{"compound": "ferroelectric LiNbO3", "space_group": "R3c", "method": "GW (G0W0@r²SCAN)", "calculated energy gap [eV]": 5.37, "expt.": "band gap = 4.0 eV (trigonal)"}
{"compound": "RbCeF5", "space_group": "C2/c", "method": "HSE", "calculated energy gap [eV]": 4.72}
{"compound": "Sc4MgPd2Zn", "space_group": "R-3m", "method": "r²SCAN", "calculated energy gap [eV]": 0.00}
{"compound": "CeCo2CmO6", "space_group": "P21", "method": "r²SCAN+U", "calculated energy gap [eV]": 1.09}
{"compound": "HoAgZrS4", "space_group": "Imma", "method": "HSE", "remark": "4f levels left out", "calculated energy gap [eV]": 1.43}
{"compound": "KH4F5", "space_group": "I41/a", "method": "GW (G0W0@r²SCAN)", "calculated energy gap [eV]": 13.31}
{"compound": "BaCu2TiS4", "space_group": "I222", "method": "r²SCAN", "calculated energy gap [eV]": 0.87}
{"compound": "RbAlTiO4", "space_group": "Pna21", "method": "HSE", "calculated energy gap [eV]": 6.15}
{"compound": "TlPuSn2Br8", "space_group": "P2/m", "method": "HSE", "calculated energy gap [eV]": 2.56}
{"compound": "LaAlIrO6", "space_group": "P-31c", "method": "HSE", "calculated energy gap [eV]": 1.85}
{"compound": "HCl", "space_group": "Cmc21", "method": "HSE", "calculated energy gap [eV]": 7.27}
{"compound": "LiFe2I2Br6", "space_group": "P-1", "method": "HSE", "calculated energy gap [eV]": 1.13}